Task: estimate the MACE-MPA-0 (machine-learned potential) result for AuPdIn8 (space group C222) (remark: without LO-TO splitting).
Answer: highest optical phonon frequency at Γ 141 1/cm

Q: What does PET-MAD-S 1.6 (machine-learned potential) give for InGaAsSb (space group Pmm2, #25) (-3% isotropic strain within the (001) plane) (remark: without LO-TO splitting)?
A: The highest optical phonon frequency at Γ is 235 1/cm.